{"formula": "Cd3Hg5Se4Te4", "sg": "R3m", "xc": "HSE06", "calculated band gap E_g [eV]": 0.00}
{"formula": "CaLaMg4Cu4", "sg": "P-1", "case": "in the CaScMg4Cu4 lattice", "xc": "HSE06", "calculated band gap E_g [eV]": 0.00}
{"formula": "PtNi4", "sg": "I4/mmm", "xc": "HSE12s", "calculated band gap E_g [eV]": 0.00}
{"formula": "C30H20OTe", "sg": "P-1", "xc": "HISS+SOC", "calculated band gap E_g [eV]": 2.11}
{"formula": "MoAg2Co", "sg": "Cmcm", "case": "in the MoIr2Co lattice", "xc": "LDA", "calculated band gap E_g [eV]": 0.00}
{"formula": "Mo2GaC MAX phase", "sg": "P6_3/mmc", "case": "-1.6% uniaxial strain parallel to [0001]", "measured": "unstrained Mo2GaC (MAX phase, P63/mmc): band gap = 0 eV (a metal, no gap)", "xc": "GGA-PBEsol", "calculated band gap E_g [eV]": 0.00}
{"formula": "K4Au2PBi", "sg": "Amm2", "case": "-1% uniaxial strain along [100]", "xc": "HSE06", "calculated band gap E_g [eV]": 1.52}
{"formula": "C4H5NO3", "sg": "P2_12_12_1", "case": "P = 4 GPa", "xc": "evGW0@r2SCAN", "calculated band gap E_g [eV]": 7.43}